Calculated properties

Calculations on NiBr2 in R-3m (+2.4% biaxial strain in the (0001) plane) with vdW-DF-C09 yield a magnetic moment of 0.67 μB/atom. With DFT (PBEsol), we obtain for MoCu in P4/nmm a lowest optical phonon at the zone centre (negative if imaginary) of 74.38 cm⁻¹. Calculations on GaAlN2 in Pmn21 with GW (G0W0 from PBEsol) yield a calculated band gap of 4.12 eV. With PBE+U, we obtain for K3Mn2NiF9 in P63/mmc a formation energy of -2.89 eV/atom. Calculations on Hf2CN in P4/mmm with PET-OMat-S (machine-learned potential) yield a volume of 12.1 Å³/atom. With LAK, we obtain for CaH12O6Br2 in P321 (remark: doubtful) a hole mass (harmonic mean over directions) of 1.330 m_e. Calculations on BeZnO2 in P3m1 (-1.5% uniaxial strain along [1-100], other dimensions held) with PBE0@PBE yield a calculated smallest direct gap of 4.686 eV. With DFT (PBE), we obtain for a freestanding sheet of PbGeCTe (-2% biaxial strain in its plane) a mean distance to the nearest neighbour of 2.271 Å, a height between the outermost atoms of 5.716 Å, a shortest distance from Pb to its first shell of neighbours of 2.428 Å and a longest distance from Pb to its first shell of neighbours of 2.428 Å. With DFT (PBEsol), we obtain for rammelsbergite (NiAs2) (+3.6% uniaxial strain along [010]) a density of states within about 0.2 eV of the Fermi level of 0.423 states/eV per atom, an energy relative to the unstrained cell of 13.66 meV/atom and a uniaxial stress, positive in tension of 7.410 GPa. With hybrid DFT (HSE06), we obtain for a freestanding sheet of MoWS4 (+3% biaxial strain in its plane) a calculated smallest direct gap of 1.998 eV. With PET-OMat-S (machine-learned potential), we obtain for GaAl2AsSb2 in Imm2 (at 4.5 GPa) (remark: without LO-TO splitting) a highest zone-center phonon of 372 cm-1. Calculations on a freestanding sheet of SnSiSSe3 (on the lattice of SnGeSSe3) with DFT (PBEsol) yield a lowest optical phonon at the zone centre (negative if imaginary) of 85.69 cm⁻¹. Calculations on HfSe2 in Pa-3 with PET-MAD-S 1.6+D3(BJ) (machine-learned potential) yield a volume of 23.5 Å³/atom. With DFT (PBEsol), we obtain for hexagonal MnPtGa (no spin) (remark: doubtful: it includes the strain energy of another functional's geometry) an energy relative to the ferromagnetic start of 1013 meV per Mn atom. Calculations on PdSeS in Pca21 (+1.5% biaxial strain in the (001) plane, other dimensions held) with rVV10 yield a mean distance to the nearest neighbour of 2.330 Å, a shortest distance from Pd to its first shell of neighbours of 2.394 Å and a longest distance from Pd to its first shell of neighbours of 2.516 Å. In experiments on InBr (Cmcm), the formation enthalpy is -0.907 eV/atom (298 K). With DFT (PBE), we obtain for InBr in Pm-3m a formation energy of -0.71 eV/atom. As measured, CsCdF3 (Pm-3m) has a Poisson's ratio of 0.307 (perovskite (cubic), 298 K, Hill average from single-crystal constants, ultrasonic pulse), a longitudinal speed of sound of 4.226 km/s (cubic perovskite, 298 K, Hill average of single-crystal elastic constants, ultrasonic pulse) and a Debye temperature of 284.2 K (perovskite (cubic), 298 K, from elastic constants, from room-temperature elastic constants, Hill average). Calculations on cubic perovskite CsCdF3 in Pm-3m with DFT (PBEsol) yield a Poisson's ratio (Hill average) of 0.318, a longitudinal speed of sound in a polycrystal of 4.187 km/s, a transverse speed of sound in a polycrystal of 2.163 km/s and an elastic Debye temperature of 276.5 K. Calculations on Cd2SeTe in P4/nmm (started as Pmn21) with MACE-MPA-0 (machine-learned potential) (remark: doubtful: it includes the strain energy of another functional's geometry) yield an energy relative to the P4/nmm structure of 0.020 meV/atom. With DFT (PBEsol), we obtain for Hf3Nb5N8 in Fmm2 a lattice constant a of 6.012 Å, a lattice constant b of 10.98 Å, a lattice constant c of 10.41 Å, a density of 10.74 g/cm³, a mean distance to the nearest neighbour of 2.200 Å and a shortest distance from N to its first shell of neighbours of 2.189 Å. Calculations on Sn3GeSi2 in P3m1 with GFN1-xTB (tight binding) yield a bulk modulus of 68 GPa. With DFT (PBEsol), we obtain for Ag2CuO3 in C2/c (+3% uniaxial strain along [100]) a longest distance from Cu to its first shell of neighbours of 1.912 Å and a mean transverse strain of -1.538 %. Calculations on NaLi5As2 in P3m1 with DFT (PBEsol) (remark: doubtful) yield a hole mass (harmonic mean over directions) of 0.443 m_e. Calculations on Mo3Ru3P2 in Pm with DFT (LDA) yield a volume of 13.9 Å³/atom. With DFT (PBEsol), we obtain for Mg2Sn2STe3 in Pmmm (+4.5% biaxial strain in the (001) plane, other dimensions held) a density of states within about 0.2 eV of the Fermi level of 0.084 states/eV per atom, an energy relative to the unstrained cell of 36.17 meV/atom and a mean in-plane stress, positive in tension of 4.378 GPa.